Computed values

At the hybrid DFT (HSE06) level, an O vacancy near the o-Hf₀.₅Zr₀.₅O₂(100)/a-SiO₂ interface (d = 1.8 Å from interface 1 into the orthorhombic Hf₀.₅Zr₀.₅O₂ layer, nearest neighbours 2 Hf, 1 Zr) (remark: one site in one model; a metastable level; this method missed its lab check) shows a vertical level above valence band of orthorhombic Hf0.5Zr0.5O2 (charge 0 to -1) of 5.83 eV, a Franck-Condon shift in the final state of the 0 → -1 charge transition of 0.58 eV, a vertical level above valence band of orthorhombic Hf0.5Zr0.5O2 (charge -1 to 0) of 4.27 eV, a Franck-Condon shift in the final state of the -1 → 0 charge transition of 0.98 eV and a configuration coordinate displacement ΔQ for the 0/-1 transition of 2.7 amu^½ Å.